Simulation summary

DFT (PBEsol) gives the point defect Ag_W (14-fold site) in β-W (12.5% Ag) a N(E) within ~0.4 eV of E_F of 0.692 states/eV per atom.